Computed values

According to r2SCAN meta-GGA, a two-dimensional structure of NbSe2 (niobium(IV) selenide) (+0.5% equibiaxial in-plane strain) has a lowest zone-centre optic mode frequency (negative when imaginary) of 128.1 cm⁻¹.

At the DFT (PBEsol) level, AlB2-type hafnium diboride (P6/mmm, hexagonal) shows a density of electronic states g(E) within roughly 0.2 eV on either side of the Fermi level of 0.094 states/eV per atom.

According to PET-OMat-S (machine-learned potential), VNbSi2 (R-3m, rhombohedral) has an incompressibility of 152 GPa.

According to PET-MAD-S 1.6 (machine-learned potential), ordered InP0.4As0.6 (Imm2, orthorhombic) (+2% (010) biaxial strain, out-of-plane dimension fixed) (remark: without LO-TO splitting) has a highest phonon wavenumber at q = 0 (without LO–TO splitting) of 301 cm⁻¹.